Relaxed structures from a DFT study of interstitial B at the Si core of the Frank partial of vacancy type in SiC (P63mc)

They can include metastable forms and reference structures, such as a clean host or a free molecule. Learned potentials proposed many of the starting structures, and made any amorphous part.

The defect in the perfect supercell (BC384Si384, net moment 1 μB), relaxed in r2SCAN:
769
Lattice="15.992 -20.1532 0 15.992 20.1532 0 0 0 12.3107" pbc="T T T"
C 17.769 -15.726 0.002
Si 15.992 -15.101 0.001
C 10.66 -13.222 0
C 15.992 -13.218 0.001
C 21.322 -13.225 0.001
Si 14.214 -12.587 0
Si 19.547 -12.59 0
C 8.884 -10.7 -0.001
C 14.215 -10.696 -0.001
C 19.546 -10.698 -0.001
Si 10.66 -10.074 -0.001
Si 15.992 -10.072 -0.001
Si 21.324 -10.075 0
C 10.66 -8.187 0
C 15.992 -8.185 0
C 21.323 -8.187 0
Si 7.106 -7.558 0
Si 12.437 -7.555 0
Si 17.769 -7.555 0
Si 23.101 -7.558 0
C 7.105 -5.663 0.001
C 12.437 -5.661 0.001
C 17.769 -5.661 0
C 23.1 -5.663 0
Si 5.327 -5.041 0.002
Si 10.659 -5.038 0.001
Si 15.992 -5.037 0
Si 21.323 -5.039 0
C 5.322 -3.15 0.002
C 10.659 -3.15 0
C 15.992 -3.15 0
Si 3.538 -2.53 0.009
Si 8.882 -2.52 0.001
Si 14.214 -2.519 0
Si 19.546 -2.519 -0.001
C 3.527 -0.625 0.009
C 8.881 -0.626 0.001
C 14.215 -0.625 -0.001
Si 5.323 -0.001 0.005
Si 10.659 -0.002 0
Si 15.992 -0.002 -0.001
C 5.327 1.887 0.001
C 10.66 1.886 0.001
C 15.992 1.886 -0.001
Si 7.107 2.517 0.001
Si 12.437 2.516 0
Si 17.768 2.516 -0.001
C 7.105 4.412 0.002
C 12.436 4.411 0.001
C 17.768 4.41 0
C 23.099 4.413 0
C 28.427 4.425 0
Si 5.331 5.041 0.001
Si 10.66 5.035 0.001
Si 15.991 5.033 0
Si 21.321 5.035 0
Si 26.647 5.045 0
C 10.66 6.923 0
C 15.992 6.921 0
C 21.323 6.924 -0.001
Si 8.884 7.555 0
Si 14.215 7.551 0
Si 19.545 7.553 -0.001
Si 24.874 7.56 0
C 8.884 9.449 0
C 14.215 9.445 -0.001
Si 10.661 10.071 -0.001
Si 15.992 10.067 -0.001
Si 21.322 10.073 -0.001
C 10.66 11.958 -0.001
C 21.322 11.962 0
Si 17.773 12.582 0
C 17.775 14.472 0
C 30.257 -0.629 0.074
Si 14.259 17.595 0.07
Si 15.101 -17.609 1.541
C 15.102 -15.728 1.542
Si 13.322 -15.103 1.541
Si 18.66 -15.104 1.542
C 13.326 -13.22 1.539
C 18.658 -13.22 1.54
Si 11.547 -12.589 1.539
Si 16.882 -12.587 1.54
C 11.549 -10.697 1.538
C 16.881 -10.695 1.538
C 22.211 -10.7 1.538
Si 7.995 -10.076 1.538
Si 13.326 -10.072 1.538
Si 18.659 -10.072 1.539
C 7.995 -8.188 1.538
C 13.326 -8.185 1.539
C 18.658 -8.186 1.539
C 23.988 -8.19 1.539
Si 9.771 -7.556 1.539
Si 15.103 -7.554 1.539
Si 20.435 -7.556 1.539
Si 25.765 -7.562 1.538
C 9.771 -5.662 1.539
C 15.103 -5.661 1.539
C 20.435 -5.662 1.539
C 25.765 -5.666 1.539
Si 7.993 -5.04 1.539
Si 13.325 -5.038 1.539
Si 18.657 -5.038 1.539
Si 23.989 -5.04 1.539
C 2.639 -3.153 1.539
C 7.992 -3.151 1.539
C 23.989 -3.15 1.538
C 29.276 -3.198 1.538
C 13.325 -3.15 1.539
C 18.658 -3.15 1.538
Si 6.213 -2.523 1.539
Si 11.548 -2.519 1.539
Si 16.881 -2.519 1.538
Si 22.211 -2.52 1.538
Si 27.53 -2.544 1.538
B 31.103 -1.064 1.534
C 0.801 -0.629 1.535
C 6.212 -0.626 1.538
C 11.548 -0.625 1.538
C 16.881 -0.625 1.538
C 22.212 -0.625 1.537
C 27.517 -0.634 1.536
Si 2.66 0.023 1.542
Si 7.993 -0.001 1.539
Si 13.326 -0.002 1.538
Si 18.658 -0.002 1.538
Si 23.986 0 1.536
Si 29.205 0.09 1.53
C 2.659 1.899 1.539
C 7.994 1.887 1.54
C 13.326 1.886 1.539
C 18.657 1.886 1.538
C 23.988 1.888 1.537
C 29.313 1.925 1.537
Si 4.446 2.524 1.539
Si 9.772 2.517 1.54
Si 15.103 2.516 1.538
Si 20.433 2.517 1.538
Si 25.758 2.525 1.537
C 4.44 4.417 1.541
C 9.771 4.411 1.54
C 15.102 4.41 1.539
C 20.434 4.411 1.539
C 25.764 4.418 1.54
Si 7.995 5.036 1.54
Si 13.325 5.034 1.539
Si 18.656 5.034 1.539
Si 23.985 5.039 1.539
C 7.995 6.925 1.539
C 13.326 6.921 1.539
C 18.657 6.922 1.538
C 23.987 6.927 1.538
Si 6.22 7.559 1.54
Si 11.549 7.553 1.539
Si 16.88 7.551 1.538
Si 22.209 7.556 1.538
C 11.549 9.447 1.538
C 16.881 9.444 1.538
C 22.211 9.45 1.538
Si 7.997 10.075 1.538
Si 13.326 10.068 1.538
Si 18.658 10.067 1.538
C 13.326 11.955 1.538
C 18.659 11.953 1.539
Si 15.104 12.583 1.539
Si 20.433 12.591 1.539
C 15.104 14.477 1.539
C 20.431 14.486 1.54
Si 13.314 15.082 1.539
Si 18.653 15.109 1.539
Si 16.796 17.594 1.537
C 30.259 -0.627 2.993
Si 14.257 17.597 3.007
C 15.997 -18.228 3.084
Si 17.786 -17.614 3.084
C 17.77 -15.728 3.082
Si 15.992 -15.102 3.082
C 10.66 -13.221 3.078
C 15.992 -13.219 3.078
C 21.322 -13.225 3.079
Si 14.214 -12.588 3.079
Si 19.548 -12.59 3.079
C 8.884 -10.699 3.077
C 14.215 -10.696 3.077
C 19.547 -10.697 3.078
Si 10.66 -10.074 3.077
Si 15.992 -10.072 3.078
Si 21.324 -10.075 3.077
C 10.66 -8.187 3.077
C 15.992 -8.185 3.078
C 21.323 -8.187 3.078
Si 7.106 -7.558 3.078
Si 12.437 -7.555 3.078
Si 17.769 -7.555 3.078
Si 23.101 -7.558 3.078
C 7.105 -5.663 3.078
C 12.436 -5.661 3.078
C 17.769 -5.661 3.078
C 23.1 -5.663 3.078
Si 5.327 -5.042 3.077
Si 10.659 -5.038 3.078
Si 15.991 -5.037 3.078
Si 21.323 -5.039 3.078
Si 26.653 -5.047 3.079
C 5.322 -3.151 3.077
C 21.324 -3.15 3.077
C 26.648 -3.154 3.08
C 10.659 -3.15 3.078
C 15.992 -3.15 3.077
Si 3.539 -2.531 3.069
Si 8.882 -2.52 3.077
Si 14.215 -2.519 3.078
Si 19.546 -2.519 3.077
Si 24.875 -2.522 3.079
C 3.53 -0.627 3.069
C 8.881 -0.625 3.077
C 14.215 -0.625 3.077
C 19.547 -0.625 3.076
C 24.876 -0.625 3.077
Si 5.324 -0.001 3.073
Si 10.659 -0.002 3.077
Si 15.992 -0.002 3.077
Si 21.324 -0.001 3.076
Si 26.642 0.003 3.081
C 5.327 1.888 3.078
C 10.66 1.886 3.078
C 15.992 1.886 3.077
C 21.323 1.887 3.076
C 26.653 1.892 3.075
Si 7.107 2.518 3.079
Si 12.437 2.516 3.078
Si 17.768 2.516 3.077
Si 23.098 2.518 3.077
Si 28.421 2.542 3.087
C 7.105 4.413 3.079
C 12.436 4.411 3.078
C 17.768 4.41 3.078
C 23.099 4.413 3.078
C 28.427 4.426 3.082
Si 5.331 5.041 3.08
Si 10.66 5.035 3.079
Si 15.991 5.033 3.078
Si 21.321 5.035 3.078
Si 26.647 5.046 3.08
C 10.66 6.923 3.078
C 15.992 6.921 3.078
C 21.323 6.924 3.077
Si 8.884 7.555 3.078
Si 14.215 7.551 3.078
Si 19.545 7.553 3.078
Si 24.874 7.56 3.077
C 8.884 9.449 3.077
C 14.215 9.445 3.077
C 19.547 9.446 3.077
Si 10.661 10.071 3.077
Si 15.993 10.067 3.077
Si 21.322 10.073 3.077
C 10.66 11.958 3.078
C 15.993 11.954 3.078
C 21.322 11.962 3.078
Si 12.438 12.583 3.08
Si 17.772 12.582 3.077
C 12.435 14.474 3.083
C 17.775 14.473 3.079
Si 15.998 15.081 3.089
C 16.014 16.953 3.116
Si 16.059 -20.064 3.171
Si 15.1 -17.607 4.63
C 15.102 -15.725 4.622
Si 13.323 -15.103 4.622
Si 18.66 -15.106 4.622
C 13.326 -13.219 4.618
C 18.658 -13.221 4.618
Si 11.548 -12.59 4.617
Si 16.882 -12.588 4.618
C 11.55 -10.697 4.616
C 16.881 -10.696 4.616
C 22.211 -10.7 4.616
Si 7.995 -10.077 4.616
Si 13.326 -10.072 4.616
Si 18.659 -10.073 4.616
C 7.995 -8.189 4.616
C 13.326 -8.186 4.616
C 18.658 -8.186 4.617
C 23.988 -8.19 4.617
Si 9.771 -7.556 4.616
Si 15.103 -7.554 4.617
Si 20.435 -7.556 4.617
Si 25.765 -7.561 4.617
C 9.771 -5.662 4.617
C 15.102 -5.661 4.617
C 20.435 -5.662 4.617
C 25.765 -5.666 4.618
Si 7.994 -5.04 4.617
Si 13.325 -5.038 4.617
Si 18.657 -5.038 4.617
Si 23.989 -5.041 4.617
C 2.671 -3.154 4.621
C 7.992 -3.15 4.616
C 23.988 -3.151 4.617
C 29.333 -3.152 4.597
C 13.325 -3.15 4.616
C 18.658 -3.15 4.616
Si 6.214 -2.522 4.614
Si 11.548 -2.519 4.616
Si 16.881 -2.519 4.616
Si 22.212 -2.52 4.617
Si 27.559 -2.531 4.607
C 0.903 -0.634 4.637
C 6.211 -0.625 4.612
C 11.548 -0.625 4.616
C 16.881 -0.625 4.616
C 22.213 -0.625 4.616
C 27.565 -0.626 4.596
Si 2.679 0.005 4.624
Si 7.992 -0.001 4.614
Si 13.326 -0.002 4.616
Si 18.658 -0.002 4.616
Si 23.987 0 4.616
Si 29.322 0.024 4.614
C 2.668 1.892 4.619
C 7.994 1.887 4.617
C 13.326 1.886 4.616
C 18.657 1.886 4.615
C 23.988 1.888 4.615
C 29.325 1.898 4.61
Si 4.447 2.524 4.62
Si 9.772 2.517 4.617
Si 15.103 2.516 4.616
Si 20.434 2.517 4.616
Si 25.76 2.523 4.617
C 4.441 4.417 4.619
C 9.771 4.411 4.618
C 15.102 4.41 4.617
C 20.434 4.411 4.617
C 25.764 4.416 4.618
Si 7.996 5.037 4.618
Si 13.325 5.034 4.617
Si 18.656 5.034 4.617
Si 23.985 5.038 4.617
C 7.995 6.925 4.617
C 13.326 6.922 4.617
C 18.657 6.922 4.616
C 23.988 6.926 4.616
Si 6.22 7.559 4.617
Si 11.549 7.553 4.617
Si 16.88 7.552 4.616
Si 22.21 7.556 4.616
C 11.549 9.447 4.616
C 16.881 9.445 4.616
C 22.211 9.45 4.616
Si 7.997 10.075 4.616
Si 13.326 10.067 4.617
Si 18.658 10.069 4.617
C 13.326 11.953 4.618
C 18.659 11.957 4.618
Si 15.102 12.582 4.619
Si 20.434 12.591 4.617
C 15.101 14.472 4.622
C 20.435 14.486 4.618
Si 13.33 15.11 4.614
Si 18.659 15.105 4.617
Si 16.887 17.607 4.626
C 24.89 -0.624 6.149
C 30.218 -0.626 6.134
Si 14.218 17.622 6.141
C 15.995 -18.26 6.155
Si 17.775 -17.627 6.16
C 17.768 -15.734 6.158
Si 15.994 -15.104 6.161
C 10.661 -13.225 6.155
C 15.993 -13.219 6.157
C 21.323 -13.225 6.156
Si 14.215 -12.588 6.156
Si 19.548 -12.591 6.157
C 8.885 -10.701 6.154
C 14.215 -10.696 6.155
C 19.547 -10.698 6.155
Si 10.661 -10.074 6.155
Si 15.992 -10.072 6.155
Si 21.324 -10.075 6.155
C 10.661 -8.187 6.155
C 15.992 -8.185 6.155
C 21.323 -8.187 6.155
Si 7.107 -7.559 6.155
Si 12.437 -7.555 6.155
Si 17.769 -7.555 6.155
Si 23.101 -7.558 6.155
C 7.107 -5.664 6.156
C 12.437 -5.662 6.156
C 17.768 -5.661 6.156
C 23.1 -5.663 6.156
Si 5.331 -5.042 6.156
Si 10.66 -5.039 6.155
Si 15.991 -5.037 6.156
Si 21.323 -5.039 6.156
Si 26.657 -5.041 6.155
C 5.332 -3.152 6.157
C 10.659 -3.15 6.155
C 21.324 -3.15 6.155
C 15.991 -3.15 6.155
C 26.661 -3.15 6.151
Si 3.559 -2.524 6.156
Si 8.883 -2.52 6.155
Si 14.214 -2.519 6.155
Si 19.547 -2.519 6.155
Si 24.883 -2.521 6.152
C 3.559 -0.625 6.157
C 8.881 -0.625 6.154
C 14.214 -0.625 6.155
C 19.548 -0.625 6.154
Si 0.006 0.004 6.166
Si 5.335 0 6.156
Si 10.659 -0.002 6.154
Si 15.992 -0.002 6.154
Si 21.325 -0.001 6.155
Si 26.668 0 6.15
C 5.332 1.888 6.157
C 10.66 1.886 6.155
C 15.991 1.886 6.155
C 21.323 1.887 6.154
C 26.657 1.888 6.152
Si 7.109 2.519 6.157
Si 12.437 2.517 6.155
Si 17.768 2.516 6.154
Si 23.1 2.518 6.154
Si 28.43 2.521 6.158
C 7.107 4.413 6.157
C 12.437 4.411 6.156
C 17.768 4.41 6.155
C 23.099 4.412 6.156
C 28.43 4.416 6.158
Si 5.332 5.04 6.158
Si 10.66 5.035 6.156
Si 15.991 5.033 6.155
Si 21.321 5.035 6.155
Si 26.651 5.041 6.157
C 10.66 6.923 6.156
C 15.992 6.921 6.155
C 21.323 6.924 6.155
Si 8.885 7.556 6.156
Si 14.215 7.552 6.155
Si 19.546 7.553 6.155
Si 24.875 7.559 6.155
C 14.216 9.445 6.155
C 19.547 9.447 6.155
C 8.885 9.451 6.155
Si 10.662 10.073 6.155
Si 15.993 10.068 6.155
Si 21.323 10.073 6.155
C 10.662 11.962 6.155
C 15.993 11.956 6.156
C 21.323 11.962 6.155
Si 12.44 12.591 6.155
Si 17.769 12.588 6.155
C 12.441 14.487 6.155
C 17.769 14.484 6.156
Si 15.992 15.103 6.156
C 15.994 16.997 6.16
Si 15.104 -17.625 7.695
C 15.103 -15.733 7.697
Si 13.326 -15.109 7.696
Si 18.659 -15.11 7.697
C 13.327 -13.223 7.695
C 18.658 -13.223 7.695
Si 11.549 -12.592 7.694
Si 16.883 -12.588 7.695
C 11.55 -10.698 7.693
C 16.881 -10.696 7.694
C 22.212 -10.7 7.694
Si 7.995 -10.077 7.693
Si 13.326 -10.072 7.694
Si 18.659 -10.073 7.694
C 7.996 -8.189 7.694
C 13.326 -8.186 7.694
C 18.658 -8.186 7.694
C 23.989 -8.189 7.694
Si 9.772 -7.557 7.694
Si 15.103 -7.554 7.694
Si 20.435 -7.556 7.694
Si 25.766 -7.559 7.694
C 9.772 -5.663 7.695
C 15.102 -5.661 7.695
C 20.434 -5.662 7.694
C 25.767 -5.663 7.694
Si 7.996 -5.04 7.695
Si 13.325 -5.038 7.695
Si 18.657 -5.038 7.694
Si 23.991 -5.039 7.694
C 2.667 -3.152 7.694
C 7.996 -3.151 7.695
C 13.325 -3.15 7.694
C 18.657 -3.15 7.694
C 23.994 -3.149 7.693
C 29.326 -3.148 7.693
Si 6.222 -2.521 7.694
Si 11.548 -2.519 7.694
Si 16.88 -2.519 7.694
Si 22.215 -2.52 7.693
Si 27.548 -2.525 7.693
C 0.892 -0.627 7.692
C 6.221 -0.626 7.694
C 11.547 -0.625 7.694
C 16.881 -0.625 7.693
C 22.219 -0.625 7.692
C 27.551 -0.627 7.691
Si 2.67 0.002 7.694
Si 7.997 -0.001 7.694
Si 13.325 -0.002 7.694
Si 18.658 -0.001 7.693
Si 23.997 -0.001 7.692
Si 29.319 0.001 7.691
C 2.668 1.89 7.695
C 7.996 1.887 7.695
C 13.325 1.886 7.694
C 18.657 1.886 7.693
C 23.991 1.887 7.692
C 29.324 1.888 7.693
Si 4.445 2.521 7.695
Si 9.773 2.517 7.695
Si 15.103 2.516 7.694
Si 20.433 2.517 7.693
Si 25.764 2.519 7.692
C 4.441 4.415 7.696
C 9.772 4.412 7.695
C 15.102 4.41 7.695
C 20.434 4.411 7.694
C 25.765 4.414 7.695
Si 7.996 5.037 7.695
Si 13.325 5.034 7.695
Si 18.656 5.034 7.694
Si 23.986 5.037 7.694
C 7.996 6.926 7.695
C 13.326 6.922 7.694
C 18.657 6.922 7.694
C 23.988 6.926 7.694
Si 6.221 7.559 7.695
Si 11.55 7.554 7.694
Si 16.88 7.551 7.694
Si 22.21 7.556 7.694
C 11.55 9.448 7.694
C 16.882 9.445 7.693
C 22.212 9.45 7.693
Si 7.997 10.076 7.694
Si 13.327 10.07 7.693
Si 18.658 10.071 7.693
C 13.327 11.959 7.694
C 18.658 11.959 7.694
Si 15.104 12.588 7.694
Si 20.434 12.592 7.694
C 15.104 14.483 7.695
C 20.434 14.487 7.695
Si 13.329 15.111 7.695
Si 18.658 15.109 7.695
Si 16.881 17.626 7.693
C 15.995 -18.261 9.232
Si 17.774 -17.629 9.231
C 17.768 -15.735 9.236
Si 15.994 -15.104 9.232
C 10.661 -13.224 9.233
C 15.993 -13.219 9.233
C 21.323 -13.225 9.234
Si 14.215 -12.589 9.232
Si 19.548 -12.591 9.233
C 8.884 -10.7 9.232
C 14.215 -10.697 9.232
C 19.547 -10.698 9.232
Si 10.66 -10.074 9.232
Si 15.993 -10.072 9.232
Si 21.324 -10.075 9.232
C 10.661 -8.187 9.233
C 15.992 -8.185 9.233
C 21.323 -8.187 9.233
Si 7.107 -7.559 9.233
Si 12.437 -7.555 9.233
Si 17.769 -7.555 9.233
Si 23.101 -7.558 9.232
C 7.107 -5.664 9.233
C 12.437 -5.661 9.234
C 17.768 -5.661 9.233
C 23.1 -5.663 9.232
Si 5.331 -5.043 9.233
Si 10.66 -5.038 9.234
Si 15.991 -5.037 9.233
Si 21.323 -5.039 9.232
Si 26.657 -5.042 9.233
C 5.333 -3.153 9.232
C 10.659 -3.15 9.234
C 21.324 -3.15 9.231
C 26.661 -3.15 9.235
C 15.992 -3.15 9.233
Si 3.559 -2.524 9.232
Si 8.883 -2.52 9.234
Si 14.214 -2.519 9.233
Si 19.547 -2.519 9.232
Si 24.883 -2.521 9.233
C 3.558 -0.626 9.23
C 8.881 -0.625 9.235
C 14.214 -0.625 9.232
C 19.548 -0.625 9.23
C 24.889 -0.625 9.234
C 30.217 -0.625 9.249
Si 0.006 0.004 9.219
Si 5.335 0 9.231
Si 10.659 -0.002 9.234
Si 15.992 -0.002 9.232
Si 21.326 -0.001 9.23
Si 26.665 -0.001 9.232
C 5.332 1.888 9.233
C 10.66 1.886 9.234
C 15.991 1.886 9.232
C 21.323 1.887 9.23
C 26.658 1.888 9.232
Si 7.109 2.519 9.234
Si 12.437 2.517 9.233
Si 17.768 2.516 9.232
Si 23.099 2.517 9.23
Si 28.431 2.523 9.229
C 7.106 4.414 9.234
C 12.437 4.411 9.234
C 17.768 4.41 9.233
C 23.099 4.412 9.233
C 28.43 4.417 9.235
Si 5.332 5.04 9.234
Si 10.66 5.035 9.234
Si 15.991 5.033 9.233
Si 21.321 5.035 9.233
Si 26.651 5.041 9.233
C 10.66 6.923 9.233
C 15.992 6.921 9.233
C 21.323 6.924 9.232
Si 8.885 7.556 9.233
Si 14.215 7.552 9.232
Si 19.546 7.553 9.232
Si 24.875 7.559 9.232
C 14.216 9.445 9.232
C 19.547 9.447 9.232
C 8.885 9.451 9.233
Si 10.662 10.073 9.232
Si 15.993 10.068 9.232
Si 21.323 10.073 9.232
C 10.662 11.962 9.232
C 15.993 11.956 9.231
C 21.323 11.962 9.232
Si 12.44 12.591 9.233
Si 17.769 12.588 9.233
C 12.44 14.487 9.234
C 17.769 14.485 9.233
Si 15.991 15.104 9.233
C 15.994 16.997 9.227
Si 14.217 17.622 9.246
C 0.902 -0.635 10.749
Si 15.099 -17.607 10.755
C 15.102 -15.725 10.772
Si 13.323 -15.104 10.771
Si 18.66 -15.106 10.771
C 13.326 -13.22 10.772
C 18.658 -13.221 10.772
Si 11.548 -12.59 10.771
Si 16.882 -12.587 10.771
C 11.55 -10.697 10.771
C 16.881 -10.696 10.771
C 22.211 -10.7 10.771
Si 7.995 -10.077 10.771
Si 13.326 -10.072 10.771
Si 18.659 -10.073 10.771
C 7.995 -8.189 10.772
C 13.326 -8.186 10.772
C 18.658 -8.186 10.772
C 23.988 -8.19 10.771
Si 9.771 -7.556 10.772
Si 15.103 -7.554 10.772
Si 20.435 -7.556 10.772
Si 25.765 -7.561 10.771
C 9.771 -5.662 10.773
C 15.102 -5.661 10.772
C 20.435 -5.662 10.772
C 25.765 -5.666 10.771
Si 7.994 -5.04 10.773
Si 13.325 -5.038 10.772
Si 18.657 -5.038 10.772
Si 23.989 -5.04 10.771
C 2.672 -3.154 10.767
C 7.992 -3.15 10.773
C 23.988 -3.151 10.769
C 29.333 -3.152 10.791
C 13.325 -3.15 10.772
C 18.658 -3.15 10.771
Si 6.214 -2.522 10.774
Si 11.548 -2.519 10.772
Si 16.881 -2.519 10.771
Si 22.212 -2.52 10.769
Si 27.558 -2.531 10.778
C 6.21 -0.626 10.776
C 11.548 -0.625 10.772
C 16.881 -0.625 10.77
C 22.213 -0.625 10.768
C 27.563 -0.627 10.784
Si 2.679 0.004 10.762
Si 7.992 -0.001 10.774
Si 13.326 -0.002 10.771
Si 18.658 -0.002 10.77
Si 23.987 0 10.767
Si 29.318 0.024 10.772
C 2.667 1.891 10.771
C 7.994 1.887 10.773
C 13.326 1.886 10.772
C 18.657 1.886 10.77
C 23.988 1.888 10.769
C 29.325 1.899 10.775
Si 4.446 2.523 10.771
Si 9.772 2.517 10.773
Si 15.103 2.516 10.771
Si 20.434 2.517 10.77
Si 25.76 2.523 10.768
C 4.441 4.416 10.774
C 9.771 4.411 10.773
C 15.102 4.41 10.772
C 20.434 4.411 10.772
C 25.764 4.416 10.772
Si 7.995 5.037 10.773
Si 13.325 5.034 10.772
Si 18.656 5.034 10.772
Si 23.985 5.038 10.771
C 7.995 6.925 10.772
C 13.326 6.922 10.772
C 18.657 6.922 10.771
C 23.988 6.926 10.771
Si 6.22 7.559 10.772
Si 11.549 7.553 10.772
Si 16.88 7.552 10.771
Si 22.21 7.556 10.771
C 11.549 9.447 10.771
C 16.881 9.445 10.771
C 22.211 9.45 10.771
Si 7.997 10.075 10.771
Si 13.326 10.067 10.77
Si 18.658 10.069 10.77
C 13.326 11.953 10.77
C 18.659 11.957 10.77
Si 15.102 12.581 10.769
Si 20.434 12.591 10.771
C 15.101 14.471 10.766
C 20.435 14.486 10.771
Si 13.33 15.11 10.774
Si 18.659 15.105 10.773
Si 16.888 17.606 10.761
Si 16.052 -20.065 12.213
C 15.996 -18.228 12.305
Si 17.787 -17.61 12.306
Si 26.653 -5.047 12.309
C 21.324 -3.15 12.309
C 26.648 -3.153 12.306
Si 24.874 -2.522 12.307
C 19.547 -0.625 12.309
C 24.875 -0.625 12.306
Si 21.324 -0.001 12.308
Si 26.642 0.004 12.301
C 21.323 1.887 12.309
C 26.651 1.892 12.308
Si 23.099 2.518 12.308
Si 28.419 2.538 12.299
C 19.547 9.447 12.309
C 15.993 11.954 12.309
Si 12.437 12.583 12.307
C 12.435 14.474 12.306
Si 15.999 15.079 12.299
C 16.016 16.95 12.27
